aqueous [Co(NO2)(H2O)4]⁺ ion, distorted octahedral, quartet, ligand bound by 2 O; ligand, in any protonation state: nitrite by ωB97M-V/SMD//B3LYP-D4 with no outer waters -> HOMO energy -10.021 eV, LUMO energy (may be a diffuse state) 0.513 eV, continuum solvation energy -359.3 kJ/mol, dipole moment (about the center of mass) 11.83 D
monoanion [Si(C2O4)2(OH)(H2O)]⁻ in water solution, octahedral, singlet, ligand bound by 4 carboxyl O; ligand, in any protonation state: oxalate by ωB97M-V/SMD//B3LYP-D4 with no outer waters -> HOMO energy -10.388 eV, LUMO energy (may be a diffuse state) 0.553 eV, continuum solvation energy -280.8 kJ/mol, dipole moment (about the center of mass) 12.45 D
aqueous [CrF2(H2O)3], square pyramidal, quintet by ωB97M-V/SMD//B3LYP-D4 with no outer waters -> HOMO energy -7.870 eV, LUMO energy (may be a diffuse state) 0.443 eV, continuum solvation energy -142.7 kJ/mol, dipole moment 6.06 D
[WO2(C2H4NO2)(OH)(H2O)](aq), distorted octahedral, singlet, ligand bound by 1 amine N and 1 carboxyl O; ligand, in any protonation state: glycinate by ωB97M-V/SMD//B3LYP-D4 with no outer waters -> HOMO energy -10.525 eV, LUMO energy (may be a diffuse state) 0.574 eV, continuum solvation energy -190.1 kJ/mol, dipole moment 15.75 D
aqueous [Ni(C6H4N3)(H2O)5]⁺, octahedral, triplet, ligand bound by 1 ring N; ligand, in any protonation state: benzotriazole by ωB97M-V/SMD//B3LYP-D4 with no outer waters -> HOMO energy -8.519 eV, LUMO energy (may be a diffuse state) 0.510 eV, continuum solvation energy -366.9 kJ/mol, dipole moment (about the center of mass) 17.02 D
[Hf(H3SiO4)(OH)3(H2O)2](aq), distorted octahedral, singlet, ligand bound by 1 O, protonated at O ×3; ligand, in any protonation state: silicate by ωB97M-V/SMD//B3LYP-D4 with no outer waters -> HOMO energy -10.729 eV, LUMO energy (may be a diffuse state) 0.516 eV, continuum solvation energy -195.3 kJ/mol, dipole moment 15.29 D
aqueous [Ca(C6H5O7)(H2O)5]⁻, dodecahedral, singlet, ligand bound by 1 alcohol OH and 2 carboxyl O, protonated at coordinated alcohol O; ligand, in any protonation state: citrate by ωB97M-V/SMD//B3LYP-D4 with no outer waters -> HOMO energy -9.429 eV, LUMO energy (may be a diffuse state) 0.553 eV, continuum solvation energy -491.7 kJ/mol, dipole moment (about the center of mass) 29.04 D
[Fe(H3SiO4)(H2O)5]²⁺(aq), octahedral, sextet, ligand bound by 1 O, protonated at O ×3; ligand, in any protonation state: silicate by ωB97M-V/SMD//B3LYP-D4 with no outer waters -> HOMO energy -11.464 eV, LUMO energy (may be a diffuse state) -1.801 eV, continuum solvation energy -904.0 kJ/mol, dipole moment (about the center of mass) 14.96 D
monoanion [Si(C2O4)(OH)3]⁻ in water solution, trigonal bipyramidal, singlet, ligand bound by 2 carboxyl O; ligand, in any protonation state: oxalate by ωB97M-V/SMD//B3LYP-D4 with no outer waters -> HOMO energy -10.278 eV, LUMO energy (may be a diffuse state) 0.764 eV, continuum solvation energy -255.7 kJ/mol, dipole moment (about the center of mass) 8.38 D
aqueous [Co(C4H4NO2)(H2O)5]⁺, octahedral, quartet, ligand bound by 1 amide N; ligand, in any protonation state: succinimidate by ωB97M-V/SMD//B3LYP-D4 with no outer waters -> HOMO energy -9.913 eV, LUMO energy (may be a diffuse state) 0.513 eV, continuum solvation energy -328.7 kJ/mol, dipole moment (about the center of mass) 10.83 D
[Cu(C6H5N3)(H2O)5]²⁺(aq), octahedral, doublet, ligand bound by 1 ring N, protonated at ring N; ligand, in any protonation state: benzotriazole by ωB97M-V/SMD//B3LYP-D4 with no outer waters (remark: a structure keeps a stray imaginary mode) -> HOMO energy -9.404 eV, LUMO energy (may be a diffuse state) -1.060 eV, continuum solvation energy -802.2 kJ/mol, dipole moment (about the center of mass) 9.96 D
aqueous C6H6NO6³⁻, singlet; ligand, in any protonation state: nitrilotriacetate by ωB97M-V/SMD//B3LYP-D4 with no outer waters -> HOMO energy -8.394 eV, LUMO energy (may be a diffuse state) 1.098 eV, continuum solvation energy -1629.6 kJ/mol, dipole moment (about the center of mass) 8.41 D